formula  space group  system  functional  remark  log10 of the vacancies per host atom needed to trap half of the He (100 °C)  log10 of the vacancies per host atom needed to trap half of the He (400 °C)  log10 of the vacancies per host atom needed to trap half of the He (800 °C)
tantalum nitride TaN  No. 187  He bound to the Ta vacancy  PBEsol on rescaled r²SCAN geometries  not checked against measurements  -54.3  -30.5  -19.4
titanium nitride TiN  No. 225  He bound to the N vacancy  RPBE on rescaled r²SCAN geometries  not checked against measurements  -22.8  -13.3  -8.9
Ni  Fm-3m  He trapped at a vacancy, ferromagnetic  r²SCAN on rescaled RPBE geometries  not checked against measurements; this functional tends to overestimate metals' moments  -37.4  -20.6  -12.8
Cu  No. 225  He–vacancy complex  r²SCAN  not checked against measurements  -34.9  -19.2  -11.9
titanium silicide TiSi2  No. 70  He bound to the Ti vacancy  r²SCAN+rVV10 on rescaled r²SCAN geometries  not checked against measurements  -37.3  -20.5  -12.7